Calculated properties

Fm-3m NbN(100) on P6/mmm ThNi2(10-10) | r2SCAN+rVV10 | work of separation: 3.37 J/m² | shortest distance across: 1.88 Å | contact potential: -1.50 eV
monoclinic Nb₂Se₃(10-1) on a rhombohedral Bi₂Se₃(0001) substrate | r2SCAN+rVV10 (remark: this method failed a lab check: work of separation) | work of separation: 0.31 J/m²
cubic LaN(100) on a tetragonal AgTcO₄(001) substrate | r2SCAN+rVV10 | work of separation: 1.42 J/m² | shortest distance across: 2.45 Å | interface dipole: -2.58 eV
orthorhombic PtSi(011) on a cubic LiTl(100) substrate | r2SCAN+rVV10 | work of separation: 1.90 J/m² | shortest distance across: 2.50 Å | contact potential: 2.29 eV
monoclinic TiS₃(001) on an orthorhombic BaTiO₃(010) substrate | r2SCAN+rVV10 | work of separation: 0.33 J/m² | shortest distance across: 2.83 Å | interface dipole: -0.04 eV
P4/nmm SmSF(001) on F-43m ZnSe(110) | r2SCAN+rVV10 | work of separation: 0.66 J/m² | shortest distance across: 2.42 Å | interface dipole: -0.27 eV
Nb(110) deposited on HfO₂(100) (polar orthorhombic hafnia structure) | r2SCAN+rVV10 (remark: this method failed a lab check: a work of adhesion's change between two substrates) | work of separation: 2.34 J/m² | work of adhesion (at most twice the metal's surface energy): 2.34 J/m² | contact angle: 93 degrees
Pt(111) deposited on MgTiO₃(0001) (ilmenite structure) | r2SCAN+rVV10 (remark: this method failed a lab check: a work of adhesion's change between two substrates) | work of separation: 0.92 J/m² | work of adhesion (at most twice the metal's surface energy): 0.92 J/m² | contact angle: 124 degrees